When an arsenic interstitial (As_i) in orthorhombic As2Se3 (Pnma) (in the growth that favours it most) is calculated with r2SCAN+rVV10 with HSE06 band edges (remark: further charges may be stable; The perfect crystal gains by a distortion that a defect or a carrier set off in another calculation, so it is probably unstable at 0 K, and these numbers are for the undistorted form), the formation energy with Fermi level at valence band top (charge +3) is -1.23 eV and the formation energy with Fermi level at valence band top (charge +1) is 0.49 eV.
We ran r2SCAN with HSE06 band edges on Mg vacancy in MgPdPt2O6 (Cmmm) (in equilibrium with the phases into which the crystal would decompose) (remark: further charges may be stable) and found that its formation energy with Fermi level at valence band top (charge -2) is 4.66 eV.
When an arsenic-on-yttrium antisite defect (As_Y) in chernovite (YAsO4) (in the growth that favours it most) is calculated with r2SCAN with HSE06 band edges (remark: further charges may be stable), the formation energy with Fermi level at valence band top (charge +2) is -0.24 eV, the formation energy with Fermi level at valence band top (charge +1) is 0.47 eV and the formation energy with Fermi level at valence band top (charge 0) is 1.50 eV.
When a missing tellurium atom (V_Te) in rhombohedral BiSiTe3 (R-3) (in the growth that favours it most) is calculated with r2SCAN+rVV10 with HSE06 band edges (remark: further charges may be stable), the formation energy with Fermi level at valence band top (charge +2) is 1.45 eV, the formation energy with Fermi level at valence band top (charge +1) is 1.75 eV, the formation energy with Fermi level at valence band top (charge 0) is 1.61 eV, the formation energy with Fermi level at valence band top (charge -2) is 3.06 eV, the formation energy with Fermi level at valence band top (charge -3) is 4.50 eV and the formation energy with Fermi level at valence band top (charge -4) is 6.04 eV.
When a lutetium-on-sodium antisite defect (Lu_Na) in orthorhombic Na2LuMoO4(PO4) (Ibca) (in the growth that favours it most) is calculated with r2SCAN with HSE06 band edges (remark: further charges may be stable), the formation energy with Fermi level at valence band top (charge +2) is -6.74 eV, the formation energy with Fermi level at valence band top (charge +1) is -2.46 eV and the formation energy with Fermi level at valence band top (charge 0) is 2.38 eV.
We ran r2SCAN with HSE06 band edges on an yttrium-on-scandium antisite defect (Y_Sc) in monoclinic YSc3Se6 (P2_1/m) (site 2e at 0.71 0.25 0.98, in the growth that favours it most) and found that its formation energy with Fermi level at valence band top (charge 0) is 0.01 eV.
We ran r2SCAN with HSE06 band edges on antimony incorporated on the germanium sublattice (Sb_Ge) in monoclinic Mg2Ge3O8 (C2/m) (site 4h at 0 0.26 0.5, in the growth that favours it most) and found that its formation energy with Fermi level at valence band top (charge +1) is -2.42 eV and its formation energy with Fermi level at valence band top (charge -1) is 6.78 eV.
When fluorine incorporated on the oxygen sublattice (F_O) in palmierite-type Sr3(PO4)2 (site 6c at 0 0 0.33, in the growth that favours it most) is calculated with r2SCAN with HSE06 band edges (remark: further charges may be stable), the formation energy with Fermi level at valence band top (charge +1) is -2.14 eV, the formation energy with Fermi level at valence band top (charge 0) is 3.36 eV and the formation energy with Fermi level at valence band top (charge -1) is 7.74 eV.
We ran r2SCAN with HSE06 band edges on nitrogen incorporated on the phosphorus sublattice (N_P) in triclinic RuP4 (site 2i at 0.27 0.43 0.45, in the growth that favours it most) (remark: further charges may be stable) and found that its formation energy with Fermi level at valence band top (charge +2) is 1.51 eV, its formation energy with Fermi level at valence band top (charge 0) is 1.87 eV, its formation energy with Fermi level at valence band top (charge -1) is 3.46 eV and its formation energy with Fermi level at valence band top (charge -2) is 5.77 eV.
We ran r2SCAN+rVV10 with HSE06 band edges on oxygen incorporated on the arsenic sublattice (O_As) in tetragonal ordered Mg0.5Cd0.5GeAs2 (I-4) (in the growth that favours it most) and found that its formation energy with Fermi level at valence band top (charge +1) is 2.92 eV, its formation energy with Fermi level at valence band top (charge 0) is 3.20 eV and its formation energy with Fermi level at valence band top (charge -1) is 3.74 eV.
We ran r2SCAN with HSE06 band edges on germanium incorporated on the antimony sublattice (Ge_Sb) in tetragonal Ti2Ni2GaSb (I-42d) (in the growth that favours it most) and found that its formation energy with Fermi level at valence band top (charge 0) is 0.75 eV and its formation energy with Fermi level at valence band top (charge -1) is 0.78 eV.
We ran r2SCAN with HSE06 band edges on a missing oxygen atom (V_O) in triclinic Ag2W2O7 (P-1) (site 2i at 0.17 0.51 0.7, in equilibrium with the phases into which the crystal would decompose) (remark: further charges may be stable) and found that its formation energy with Fermi level at valence band top (charge +2) is -0.37 eV, its formation energy with Fermi level at valence band top (charge +1) is 1.66 eV and its formation energy with Fermi level at valence band top (charge 0) is 3.46 eV.
When a mercury-on-zinc antisite defect (Hg_Zn) in orthorhombic ordered Hg0.25Zn0.75Te (Pmn2_1) (site 4b at 0.25 0.34 0.49, in the growth that favours it most) is calculated with r2SCAN+rVV10 with HSE06 band edges, the formation energy with Fermi level at valence band top (charge 0) is 0.07 eV.
We ran r2SCAN+rVV10 with HSE06 band edges on a missing nitrogen atom (V_N) in orthorhombic C5H5AgClN3O3 (P2_12_12) (site 4c at 0.07 0.65 0.17, in equilibrium with the phases into which the crystal would decompose) and found that its formation energy with Fermi level at valence band top (charge +1) is 1.06 eV, its formation energy with Fermi level at valence band top (charge 0) is 1.88 eV and its formation energy with Fermi level at valence band top (charge -1) is 4.49 eV.
When an antimony-on-bismuth antisite defect (Sb_Bi) in monoclinic Bi2CuSbO6 (P2_1/c) (in the growth that favours it most) is calculated with r2SCAN with HSE06 band edges, the formation energy with Fermi level at valence band top (charge +1) is 0.64 eV, the formation energy with Fermi level at valence band top (charge 0) is 1.39 eV, the formation energy with Fermi level at valence band top (charge -1) is 4.03 eV and the formation energy with Fermi level at valence band top (charge -2) is 5.55 eV.
When iron incorporated on the silicon sublattice (Fe_Si) in 3C-SiC (in the growth that favours it most) is calculated with r2SCAN with HSE06 band edges, the formation energy with Fermi level at valence band top (charge +2) is 1.81 eV, the formation energy with Fermi level at valence band top (charge +1) is 2.24 eV, the formation energy with Fermi level at valence band top (charge 0) is 3.25 eV, the formation energy with Fermi level at valence band top (charge -1) is 4.80 eV and the formation energy with Fermi level at valence band top (charge -2) is 8.01 eV.